DFT results

bct Sn (I4/mmm, #139), -3.6% uniaxial strain along [100] | AM05 (remark: doubtful) | energy relative to the unstrained structure: 3.721 meV per atom
AlBN2 (P3m1), +3% biaxial strain in the (0001) plane | DFT (PBE) | energy relative to the unstrained structure: 22.04 meV per atom | ⟨σ∥⟩ (tension positive): 13.96 GPa
GaAlSbBi (P3m1, #156), -1.5% biaxial strain in the (0001) plane | PET-OMat-S (machine-learned potential) | energy relative to the unstrained structure: 4.200 meV per atom | ⟨σ∥⟩ (tension positive): -1.434 GPa
InGa₇Te₃Se₅ (P3m1, #156), +3.38% shear strain between [11-20] and [0001] | PBE+D3(BJ) | energy relative to the unstrained structure: 0.877 meV per atom | σ_shear: 0.297 GPa
β-quartz SiO₂, -2.4% biaxial strain in the (0001) plane | DFT (PBEsol) | energy relative to the unstrained structure: 7.275 meV per atom | ⟨σ∥⟩ (tension positive): -3.412 GPa
Ta3V (P2/m), +0.8% biaxial strain in the (001) plane | PET-OMAD-S (machine-learned potential) | energy relative to the unstrained structure: 0.830 meV per atom | ⟨σ∥⟩ (tension positive): 0.975 GPa
CoCrO4 (Pnma), +1.5% shear strain between [001] and [100] | PET-OMat-S (machine-learned potential) | energy relative to the unstrained structure: 0.263 meV per atom | σ_shear: 0.408 GPa
T1-phase NaNbO₃, -4.5% biaxial strain in the (001) plane | SevenNet-0 (machine-learned potential) | energy relative to the unstrained structure: 39.95 meV per atom | ⟨σ∥⟩ (tension positive): -12.23 GPa
AgAlSSe (R3m, #160), -1.5% biaxial strain in the (0001) plane | revPBE+D3(BJ) | energy relative to the unstrained structure: 1.857 meV per atom | ⟨σ∥⟩ (tension positive): -0.840 GPa
InFe2GaO6 (P-3m1), -1.5% biaxial strain in the (10-10) plane | MACE-MPA-0 (machine-learned potential) | energy relative to the unstrained structure: 2.756 meV per atom | ⟨σ∥⟩ (tension positive): -2.511 GPa
Ru₃SiGe₄ (P3m1, #156), -1.5% biaxial strain in the (0001) plane | PET-OMat-S (machine-learned potential) | energy relative to the unstrained structure: 3.588 meV per atom | ⟨σ∥⟩ (tension positive): -2.138 GPa
gamma-TiCu, -3% uniaxial strain along [001], other dimensions held | EAM (force field) | energy relative to the unstrained structure: 5.743 meV per atom | uniaxial stress (tension positive): -4.286 GPa
LaLuAl₂O₆ (R32, #155), +3% biaxial strain in the (0001) plane, other dimensions held | PET-OMAD-S (machine-learned potential) | energy relative to the unstrained structure: 27.30 meV per atom | ⟨σ∥⟩ (tension positive): 12.89 GPa
AuFeTe2 (Cm), +4.5% uniaxial strain along [100], other dimensions held | SevenNet-0 (machine-learned potential) (remark: doubtful) | energy relative to the unstrained structure: 9.885 meV per atom | uniaxial stress (tension positive): 2.463 GPa
rock-salt EuS (Fm3̄m, #225), -1.6% uniaxial strain along [111] | PET-OMat-S (machine-learned potential) | energy relative to the unstrained structure: 1.410 meV per atom | uniaxial stress (tension positive): -1.097 GPa
Nb4AsP3 (C2), +1.5% shear strain between [001] and [010] | r2SCAN meta-GGA | energy relative to the unstrained structure: 1.183 meV per atom | σ_shear: 1.579 GPa